First-principles data

[DD-PBE0 on HSE06 geometries] bixbyite In₂O₃, O-site Br (Br_O), charge +2, spin 1/2, about C1 symmetry, nucleus: In with 5 O at 2.06 to 2.22 Å and 1 Br at 2.97 Å, 5.12 Å from the atom with the most spin (remark: the isotropic part lacks core polarization): ¹¹⁵In isotropic hyperfine constant = -45.7 MHz, ¹¹⁵In dipolar hyperfine coupling T (A∥ = A_iso + 2T) = 2.25 MHz
[DD-PBE0 on HSE06 geometries] monoclinic InGaZnO₄ (No. 10), Ga-site Rh (Rh_Ga), Ga and Zn ordered in rows, charge -1, spin 1/2, about Cs symmetry, nucleus: In with 6 O at 2.15 to 2.23 Å, 3.63 Å from the atom with the most spin, mean of 2 alike (remark: the isotropic part lacks core polarization): ¹¹⁵In isotropic hyperfine constant = -4.72 MHz, ¹¹⁵In dipolar hyperfine coupling T (A∥ = A_iso + 2T) = 0.29 MHz
[PBEsol on HSE06 geometries] zincblende InP, defect pair of In-site Mg and P on the In site (Mg_In–P_In), charge 0, spin 1/2, about C1 symmetry, nucleus: In with 4 P at 2.54 to 2.61 Å, 6.43 Å from the atom with the most spin (remark: the isotropic part lacks core polarization): ¹¹⁵In isotropic hyperfine constant = 134 MHz, ¹¹⁵In dipolar hyperfine coupling T (A∥ = A_iso + 2T) = 5.66 MHz